| Crystal | Space group | Case | Theory | Remark | Result |
|---|---|---|---|---|---|
| gas-phase dissociative electron attachment e⁻ + GeMe3(SiCl3) → GeMe2(SiCl3)⁻ + CH3 | - | - | r²SCAN-D4//ωB97X-D3(BJ) | not checked against measurements | thermodynamic energy threshold E<sub>thr</sub> at 0 K 0.77 eV |
| W(110) with one in four surface atoms substituted by Ta | - | - | r²SCAN+rVV10 | the added element's arrangement is assumed | d-band centre of top-layer Ta with respect to E<sub>F</sub> 0.87 eV; d-band centre of top-layer W with respect to E<sub>F</sub> 0.09 eV |
| gaseous SbF2Br | - | name: bromodifluoroantimony | ωB97M-V//ωB97X-D3(BJ) | - | energy of the optimised cation relative to the vertically ionised molecule -0.33 eV; E(anion, optimized) − E(anion, neutral geometry) -1.39 eV |
| α-quartz SiO2(0001) with 9.7 F per nm² | - | etch step (*O)2SiF2 + ClF3(g) → (*O)SiF3 + *OClF2 (ClF3 breaking the Si-O back bond), 1.44 nm² cell | ωB97M-V//r²SCAN+rVV10 | r2SCAN+rVV10 missed its lab check on barriers; a lower path may exist | intrinsic activation energy (relative to the adsorbed reactant) 1.42 eV; transition-state energy relative to the separated reactants 1.15 eV; overall barrier (largest rise from any state to a later one) 1.42 eV |
| gas-phase reaction Zr(OEt)4 + NH3 → Zr(NH2)(OEt)3 + EtOH | - | - | PBE0-D3(BJ) | - | magnitude of the imaginary frequency at the transition state 812 cm⁻¹; N-H distance of the breaking bond at the TS 1.356 Å; Zr-O distance of the breaking bond at the TS 2.275 Å; O-H distance of the forming bond at the TS 1.147 Å; Zr-N distance of the forming bond at the TS 2.254 Å |
| nickel monosilicide | Pnma, No. 62 | chlorine in an interstitial position, most stable site, Cl takes a site of Si and pushes that atom out, Cl next to 6 Ni and 3 Si, one Si atom moved from its own site to a site of Ni, host Ni displaced off the lattice sites, Cl taken from HCl with release of H2 | DFT-r2SCAN | not checked against measurements; the small cell strains the interstitial, raising its energy | E<sub>sol</sub> (no ZPE) 5.64 eV; E<sub>sol</sub> (with ZPE) 5.62 eV |
| Si-terminated TaSi<sub>2</sub>(10-12) slab with one Pt atom substituted for Si in its uppermost atomic plane | - | - | BEEF-vdW on rescaled rev-vdW-DF2 geometries | the same calculation in rev-vdW-DF2 missed its lab check on pure metals | E<sub>sub</sub> (Pt replacing Si, solid Pt and Si as references) 0.60 eV; ΔE<sub>seg</sub> (this site minus the equivalent site at 4.2 Å depth) -0.43 eV |
| S_Si at the Σ3 (111)[1-10] STGB in fluorite-structured NiSi<sub>2</sub> | - | one solute atom per 0.88 nm² | DFT-r2SCAN | not checked against measurements | Rice-Wang ΔW<sub>sep</sub> per solute, most favorable free-surface site on either side of the fracture (< 0 embrittling) 0.09 eV; Δ(2γ_int), solute at its most stable site on either fracture surface 0.02 J m⁻²; fracture-surface segregation energy, lowest over the sites of both surfaces, relative to substitutional solute in bulk NiSi<sub>2</sub> (negative = attractive) -1.58 eV |
| isolated neutral K–Tc atom pair | - | lowest electronic state found, the interaction energy over the bare nuclei's repulsion | scalar-relativistic r²SCAN | not checked against measurements; r2SCAN's free Tc atom has a configuration that isn't the lowest in CCSD(T) | V(r)/[Z₁Z₂e²/(4πε₀r)] at a separation of 0.9 Å 0.0143; V(r)/[Z₁Z₂e²/(4πε₀r)] at a separation of 1 Å 0.0101; V(r)/[Z₁Z₂e²/(4πε₀r)] at a separation of 1.1 Å 0.00713; V(r)/[Z₁Z₂e²/(4πε₀r)] at a separation of 1.2 Å 0.00512; V(r)/[Z₁Z₂e²/(4πε₀r)] at a separation of 1.3 Å 0.00370; V(r)/[Z₁Z₂e²/(4πε₀r)] at a separation of 1.4 Å 0.00263 |
| ferroelectric orthorhombic zirconium(IV) oxide | - | lithium in an interstitial position | DD-RSH-CAM | - | nearest-neighbor Li-O distance (charge state +1) 1.78 Å; nearest-neighbor Li-O distance (charge state 0) 1.80 Å |
| nickel monoaluminide | Pm-3m, No. 221 | freestanding 0.42-nm-diameter nanowire oriented along the [111] direction, 6 atoms per repeat, as Al3Ni3, 300 K, current along the wire | PBEsol on rescaled r²SCAN geometries | not checked against measurements | ballistic electrical conductance for a chemical potential shift of -0.2 eV 2.05 G₀; ballistic electrical conductance for a chemical potential shift of -0.1 eV 2.73 G₀; ballistic electrical conductance for a chemical potential shift of +0.1 eV 3.91 G₀; ballistic electrical conductance for a chemical potential shift of +0.2 eV 4.00 G₀ |
| Ta(HBr)(NH<sub>2</sub>)(ads) on nitrogen-terminated ε-TaN(10-11) | - | - | rev-vdW-DF2 | this method missed its lab check | E<sub>f</sub> (vs. Ta(s), HBr(g), NH<sub>3</sub>(g), H<sub>2</sub>(g)) -1.27 eV |